DFT results

Crystal & Space group & Functional & Remark & Formation energy [eV per atom] \\
\hline
trigonal Mn2Au7 & No. 162 & r2SCAN & not the ground state & -0.1 \\